Calculated properties

r2SCAN predicts that C on the O site (C(O)) in alpha-Al2O3 (R-3c) (charge -2, C1 symmetry, atom: the defect's C, with 5 Al as neighbours) has a maximum eigenvalue of the atom's 3×3 on-site Hessian block (all other atoms frozen) of 39.3 eV/Å², a second-largest eigenvalue of the single-atom Hessian (all other atoms frozen) of 30.7 eV/Å² and a minimum principal value of the onsite force-constant tensor Φ_ii (all other atoms clamped) of 23.2 eV/Å².
r2SCAN gives N at an interstitial site (N(i)) in Si (charge 0, Cs symmetry, atom: the defect's N, with 3 Si as neighbours) a maximum eigenvalue of the atom's 3×3 on-site Hessian block (all other atoms frozen) of 31.9 eV/Å², a second-largest eigenvalue of the single-atom Hessian (all other atoms frozen) of 23.5 eV/Å² and a minimum principal value of the onsite force-constant tensor Φ_ii (all other atoms clamped) of 3.72 eV/Å².
r2SCAN gives N on the O site (N(O)) in InGaZnO4 (P2/m) (Ga and Zn ordered in rows, charge +4, C1 symmetry, atom: the defect's N, with 2 O and 1 In as neighbours) (remark: further local modes may be missing) a maximum eigenvalue of the atom's 3×3 on-site Hessian block (all other atoms frozen) of 42.7 eV/Å², a second-largest eigenvalue of the single-atom Hessian (all other atoms frozen) of 28.3 eV/Å² and a minimum principal value of the onsite force-constant tensor Φ_ii (all other atoms clamped) of 6.11 eV/Å².
r2SCAN predicts that F on O's site next to a vacancy of O in alpha-quartz SiO2 (P3221) (charge 0, C1 symmetry, atom: the defect's F, with 1 Si as neighbours) has a maximum eigenvalue of the atom's 3×3 on-site Hessian block (all other atoms frozen) of 34.6 eV/Å², a second-largest eigenvalue of the single-atom Hessian (all other atoms frozen) of 3.87 eV/Å² and a minimum principal value of the onsite force-constant tensor Φ_ii (all other atoms clamped) of 3.34 eV/Å².
r2SCAN predicts that N on the O site (N(O)) in beta-Ga2O3 (C2/m) (charge -1, at a 4-fold site of O, Cs symmetry, atom: the defect's N, with 4 Ga as neighbours) has a maximum eigenvalue of the atom's 3×3 on-site Hessian block (all other atoms frozen) of 32.3 eV/Å², a second-largest eigenvalue of the single-atom Hessian (all other atoms frozen) of 19.7 eV/Å² and a minimum principal value of the onsite force-constant tensor Φ_ii (all other atoms clamped) of 16.8 eV/Å².
r2SCAN gives vanadium on the Si site adjacent to H at an interstitial site in 4H-SiC (4H polytype, charge +1, C1 but nearly Cs symmetry, atom: the defect's H, with 1 C and 1 V as neighbours) a maximum eigenvalue of the atom's 3×3 on-site Hessian block (all other atoms frozen) of 32.9 eV/Å², a second-largest eigenvalue of the single-atom Hessian (all other atoms frozen) of 2.39 eV/Å², a minimum principal value of the onsite force-constant tensor Φ_ii (all other atoms clamped) of 1.22 eV/Å² and a harmonic zero-point energy difference (H minus D) of 76 meV.
r2SCAN gives interstitial O next to interstitial O in monoclinic HfO2 (P21/c) (charge +1, at a 3-fold site of O, C1 symmetry, atom: the defect's O with the shorter distance to its nearest O, with 1 O and 3 Hf as neighbours) a maximum eigenvalue of the atom's 3×3 on-site Hessian block (all other atoms frozen) of 25.6 eV/Å², a second-largest eigenvalue of the single-atom Hessian (all other atoms frozen) of 12.9 eV/Å² and a minimum principal value of the onsite force-constant tensor Φ_ii (all other atoms clamped) of 5.35 eV/Å².
r2SCAN gives C on the Si site adjacent to Ti on the Si site (C(Si)–Ti(Si)) in beta-Si3N4 (charge +1, C1 symmetry, atom: the defect's C, with 3 N as neighbours) a maximum eigenvalue of the atom's 3×3 on-site Hessian block (all other atoms frozen) of 54.8 eV/Å², a second-largest eigenvalue of the single-atom Hessian (all other atoms frozen) of 51.5 eV/Å² and a minimum principal value of the onsite force-constant tensor Φ_ii (all other atoms clamped) of 17.1 eV/Å².
r2SCAN gives N at an interstitial site (N(i)) in bixbyite In2O3 (charge +3, C2 symmetry, atom: the defect's N, with 2 O as neighbours) a maximum eigenvalue of the atom's 3×3 on-site Hessian block (all other atoms frozen) of 50.1 eV/Å², a second-largest eigenvalue of the single-atom Hessian (all other atoms frozen) of 48.2 eV/Å² and a minimum principal value of the onsite force-constant tensor Φ_ii (all other atoms clamped) of 8.81 eV/Å².
r2SCAN predicts that Si on Ga's site in wurtzite GaN (P63mc) (charge +1, C3v symmetry, atom: the defect's Si, with 4 N as neighbours) has a maximum eigenvalue of the atom's 3×3 on-site Hessian block (all other atoms frozen) of 30.1 eV/Å², a second-largest eigenvalue of the single-atom Hessian (all other atoms frozen) of 29.9 eV/Å² and a minimum principal value of the onsite force-constant tensor Φ_ii (all other atoms clamped) of 28.7 eV/Å².
r2SCAN predicts that B on the Ga site adjacent to a vacant Ga site (B(Ga)–Va(Ga)) in GaAs (charge -3, Cs symmetry, atom: the defect's B, with 4 As as neighbours) has a maximum eigenvalue of the atom's 3×3 on-site Hessian block (all other atoms frozen) of 10.5 eV/Å², a second-largest eigenvalue of the single-atom Hessian (all other atoms frozen) of 8.31 eV/Å² and a minimum principal value of the onsite force-constant tensor Φ_ii (all other atoms clamped) of 7.70 eV/Å².
r2SCAN predicts that La on the Hf site adjacent to H at an interstitial site (La(Hf)–H(i)) in ordered Hf0.5Zr0.5O2 (Pc) (polar orthorhombic phase, Hf and Zr in alternate (001) planes, charge 0, C1 symmetry, atom: the defect's H, with 1 O, 1 Zr, 1 Hf and 1 La as neighbours) has a maximum eigenvalue of the atom's 3×3 on-site Hessian block (all other atoms frozen) of 44.8 eV/Å², a second-largest eigenvalue of the single-atom Hessian (all other atoms frozen) of 3.15 eV/Å², a minimum principal value of the onsite force-constant tensor Φ_ii (all other atoms clamped) of 1.65 eV/Å² and a harmonic zero-point energy difference (H minus D) of 89 meV.